Calculations on alpha-platinum(IV) oxide [P-3m1] with r2SCAN+rVV10 yield an energy separation between the two highest valence bands of 1.32 eV.

With DFT-r2SCAN, we obtain for BaGe(BO$_3$)$_2$ [R-3] an energy separation between the two highest valence bands of 0.08 eV.

With DFT-r2SCAN, we obtain for Rb$_3$InO$_3$ [C2/m] an energy separation between the two highest valence bands of 0.00 eV.

Calculations on AcSI [R-3m] with r2SCAN+rVV10 yield an energy separation between the two highest valence bands of 0.40 eV.

With r2SCAN+rVV10, we obtain for KSr$_3$Br$_7$ [C2/m] an energy separation between the two highest valence bands of 0.26 eV.

Calculations on La$_3$YO$_6$ [Ia-3] with DFT-r2SCAN yield an energy separation between the two highest valence bands of 0.12 eV.

With DFT-r2SCAN, we obtain for BaP$_4$O$_{11}$ [P2$_1$/c] an energy separation between the two highest valence bands of 0.00 eV.

With DFT-r2SCAN, we obtain for Ba2SnF8 [C2/m] an energy separation between the two highest valence bands of 0.16 eV.

Calculations on BaZnAlF$_7$ [P2$_1$/c] with DFT-r2SCAN yield an energy separation between the two highest valence bands of 0.00 eV.

With r2SCAN+rVV10, we obtain for Sr$_4$As$_2$O [P2$_1$/m] an energy separation between the two highest valence bands of 0.35 eV.

Calculations on In4SnTe7 [Pmn21] with r2SCAN+rVV10 yield an energy separation between the two highest valence bands of 0.00 eV.

Calculations on KLiRhF5 [C2/c] with DFT-r2SCAN yield an energy separation between the two highest valence bands of 0.06 eV.

With r2SCAN+rVV10, we obtain for C$_{14}$H$_{20}$O$_3$ [P-1] an energy separation between the two highest valence bands of 0.03 eV.

With DFT-r2SCAN, we obtain for K$_3$PtF$_7$ [P4/mbm] an energy separation between the two highest valence bands of 0.00 eV.

With r2SCAN+rVV10, we obtain for C$_6$H$_2$N$_3$Cl$_3$ [P2$_1$] an energy separation between the two highest valence bands of 0.00 eV.

With r2SCAN+rVV10, we obtain for Rb$_2$TbTmTe$_4$ [P2/m] an energy separation between the two highest valence bands of 0.00 eV.